DFT results

Formula  Symmetry  Functional  Remark  net magnetic moment μ [μB per atom]
Y$_{2}$Ca$_{3}$Si$_{3}$O$_{12}$  I4$_{1}$/acd  DFT-r2SCAN  -  0.00
In$_{12}$Tl$_{2}$Mg$_{5}$Si$_{5}$Sb$_{4}$P$_{20}$  I$\bar{4}$2m  DFT-r2SCAN  -  0.00
AlSiCN  Pca2$_{1}$  DFT-r2SCAN  -  0.00
Re$_{10}$Ca$_{9}$O$_{40}$  I$\bar{4}$  DFT-r2SCAN  the magnetic order is undecided  0.10
Bi$_{7}$SbO$_{12}$  Pm  DFT-r2SCAN  -  0.00
La$_{2}$Si  I4/mcm  DFT-r2SCAN  -  0.00
TiSi31C32  P-43m  r2SCAN+rVV10  -  0.00
Ti7Cd2Al2C4  P-3m1  r2SCAN+rVV10  -  0.00
Mn$_{2}$LaAsN  Cmcm  DFT-r2SCAN  -  0.00
Rb2LiCuGa2Al2S8  C2/c  r2SCANh  -  0.00
Ba$_{40}$MoCBi$_{15}$O$_{15}$  Cm  r2SCAN+rVV10  -  0.00
Nb$_{5}$BaKO$_{9}$  P4mm  DFT-r2SCAN  -  0.00
Ni$_{5}$Si$_{3}$  Pbam  DFT-r2SCAN  -  0.00
Sn$_{5}$In$_{2}$Ru$_{8}$Ta$_{3}$Rb$_{2}$  P4/mmm  r2SCAN+rVV10  -  0.00
Nb$_{2}$Sr$_{2}$O$_{5}$N  P4/nbm  DFT-r2SCAN  -  0.00
Ag$_{2}$SiTe$_{3}$  Cmc2$_{1}$  DFT-HSE06  -  0.00
Pt$_{2}$Gd$_{2}$O$_{7}$  Fd$\bar{3}$m  BEEF-vdW  -  0.00
Al16Hf7SiO40  Pmm2  r2SCAN0  -  0.00
Sn$_{3}$O$_{4}$F$_{4}$  P$\bar{1}$  r2SCAN+rVV10  -  0.00
VPb$_{2}$O$_{4}$  P4$_{2}$/mbc  DFT-r2SCAN  -  0.14
Na2CaPt2  I4/mmm  DFT-r2SCAN  -  0.00
NbW2B  Cmcm  DFT-r2SCAN  -  0.00
PbSrSeS  P4/mmm  r2SCAN+rVV10  -  0.00
AlBeAgTe$_{3}$  Cc  r2SCAN+rVV10  -  0.00
NbB  Pnma  DFT-r2SCAN  -  0.00
Ta$_{3}$RhBa$_{3}$Rb$_{2}$O$_{13}$  Cmcm  r2SCAN+rVV10  -  0.00
Ga$_{2}$CaTe$_{4}$  I$\bar{4}$  DFT-r2SCAN  -  0.00
Fe3AlSb  I4/m  DFT-r2SCAN  -  1.49
Al$_{3}$YC$_{3}$  R3m  DFT-r2SCAN  -  0.00
MgSiSb2  I-42d  HSEsol  -  0.00
AgPH2S  P21/c  DFT-r2SCAN  -  0.00
MnK$_{6}$Se$_{4}$  P6$_{3}$mc  r2SCAN+rVV10  -  0.00